DFT results

compound  system  functional  remark  result
Cl substituting for Al at the Σ9 (221)[1-10] symmetric tilt grain boundary in CsCl-type RuAl  one solute atom per 0.80 nm²  RPBE  not checked against measurements  E_seg at the most stable segregation site, relative to a substitutional site in bulk RuAl (negative if bound) -1.09 eV
Ru-for-Al substitution at the CSL interface of RuAl(110) and TiN(111) (N-terminated)  antisite on the Al sublattice at 0.9 Å from the interfacial plane, 1.64 nm² per antisite, 13:21 supercell matching, rotation 11.3°, in-plane strain in TiN of 1.7% and -1.2%  r²SCAN  not checked against measurements; an idealized interface, with no sites tried inside the TiN  E_seg relative to a substitutional site in bulk RuAl (negative if bound) 0.24 eV